Computed values

CePPd in No. 194 | DFT (r2SCAN) | CIE L*: 74 | CIE 1976 a* coordinate: 1 | b* (CIELAB color): 8 | C*: 8